DFT results

| Compound | Case | Method | Remark | Result |
|---|---|---|---|---|
| gaseous WSCl | name: chlorosulfidotungsten | CCSD(T)//ωB97X-D3(BJ) | not checked against measurements; spin-contaminated | ionisation energy (vertical) 8.93 eV |
| gaseous GaEtCl2 | name: dichloro(ethyl)gallium | r2SCAN-D4//ωB97X-D3(BJ) | this method's mean absolute error is over its lab check's limit | ionisation energy (vertical) 10.10 eV |
| gaseous Li(Me-amd) | name: (N,N'-dimethylacetamidinato)lithium | PBE0-D3(BJ)//ωB97X-D3(BJ) | not checked against measurements | ionisation energy (vertical) 6.66 eV; adiabatic ionization energy 6.42 eV |
| gaseous SnMe3(OH) | name: hydroxotrimethyltin | CCSD(T)//ωB97X-D3(BJ) | not checked against measurements | ionisation energy (vertical) 9.74 eV; adiabatic ionization energy 8.91 eV |
| gaseous NbF2Cl3 | name: trichlorodifluoroniobium | r2SCAN-D4//ωB97X-D3(BJ) | not checked against measurements | ionisation energy (vertical) 11.60 eV; adiabatic ionization energy 10.49 eV; EA_vert 1.65 eV; adiabatic electron affinity (AEA) 2.77 eV; anion vertical detachment energy 3.07 eV |
| gaseous Ni(CO)3(N2) | name: tricarbonyl(dinitrogen)nickel | r2SCAN-D4//ωB97X-D3(BJ) | not checked against measurements; the double hybrid and the other functionals disagree | ionisation energy (vertical) 8.78 eV; adiabatic ionization energy 8.60 eV |
| gaseous MnF | name: manganese monofluoride | CCSD(T)//ωB97X-D3(BJ) | not checked against measurements | ionisation energy (vertical) 8.16 eV; adiabatic ionization energy 8.05 eV; EA_vert 1.19 eV; adiabatic electron affinity (AEA) 1.22 eV; anion vertical detachment energy 1.27 eV |
| gaseous C5Me5 | name: pentamethylcyclopentadienyl radical | ωB97M-V//ωB97X-D3(BJ) | not checked against measurements | ionisation energy (vertical) 7.04 eV; EA_vert 1.04 eV; anion vertical detachment energy 1.48 eV |
| gaseous Nb(OH)4 | name: tetrahydroxoniobium | CCSD(T)//ωB97X-D3(BJ) | not checked against measurements | ionisation energy (vertical) 6.89 eV; adiabatic ionization energy 5.75 eV; adiabatic electron affinity (AEA) 0.61 eV; anion vertical detachment energy 1.33 eV |
| gaseous W(NH3) | name: amminetungsten | B2GP-PLYP-D3(BJ)//ωB97X-D3(BJ) | not checked against measurements | ionisation energy (vertical) 5.99 eV; adiabatic ionization energy 6.00 eV; adiabatic EA (anion relaxes to weakly associated fragments) 0.04 eV; negative-ion vertical detachment energy (ion made up of loosely held fragments) 1.20 eV |
| gaseous MoMeF5 | name: pentafluoro(methyl)molybdenum | CCSD(T)//ωB97X-D3(BJ) | not checked against measurements | ionisation energy (vertical) 11.95 eV; adiabatic ionisation potential (AIP) for forming the rearranged cation 8.53 eV; EA_vert 3.02 eV; adiabatic electron affinity (AEA) 3.63 eV |
| gaseous TiF4(PMe3) | name: tetrafluoro(trimethylphosphine)titanium | ωB97M-V//ωB97X-D3(BJ) | not checked against measurements | ionisation energy (vertical) 9.73 eV; IP_ad (cation is a complex of weakly interacting fragments) 7.94 eV; EA_vert 0.41 eV; adiabatic electron affinity (AEA) 1.33 eV; anion vertical detachment energy 2.13 eV |